Ti<sub>3</sub>WMo<sub>2</sub>B<sub>4</sub> in Amm2, neutral interstitial H atom, 30-atom cell / r²SCAN+SOC / density of states N(E) averaged over approximately E<sub>F</sub> ± 0.4 eV 0.308 states/eV per atom
15R-SiC in R3m, S substituting for C (site 2 of 5), 1 in 35 / DFT (PBEsol) / substitution energy 3.2 eV
UGe<sub>3</sub> (111) surface in Pm-3m, 7.2 Å film / PBEsol+SOC / electron work function 4.1 eV
dibarium silicide (010) surface in Pnma, 10.5 Å film / DFT (PBEsol) / surface energy γ 0.5 J m⁻²